| Formula | Symmetry | Theory | V/N [Å3/atom] |
|---|---|---|---|
| ZnAl₁₀O₁₆ | R3m | r²SCAN+rVV10 | 9.2 |